crystal, space group, theory, formation energy per atom [eV atom⁻¹], expt.
rhombohedral Sc₈CS₄, "R-3m, no. 166", r²SCAN, -1.45, -
rhombohedral Cm₆WO₁₂, "R-3, no. 148", r²SCAN, -3.34, -
AgF2, Pbcn, r2SCAN+rVV10, -1.30, AgF2 (Pbca): formation enthalpy = -86 kcal/mol (298 K)
BaSr2NbO5, Immm, r²SCAN, -2.99, -
monoclinic Ca₂AgAu₃, "Cm, no. 8", r²SCAN, -0.66, -
monoclinic Pt₂Zn, "P2/m, no. 10", r²SCAN, -0.45, -
tetragonal VMn₂CoIr₂Ga₂, "P-4m2, no. 115", r²SCAN, -0.45, -
tetragonal Sr₂CrPd₃As₄, "P-4m2, no. 115", r²SCAN, -0.80, -
La2MnFeSi4, Amm2, r²SCAN, -0.61, -
cubic Ca₆ThTe₈, "Fm-3m, no. 225", r2SCAN+rVV10, -1.81, -
tetragonal La₂Pd₃Ga₄Sn, "P-4m2, no. 115", r²SCAN, -0.81, -
monoclinic Ti₅Cu₂Ga₅, "C2/m, no. 12", r²SCAN, -0.41, -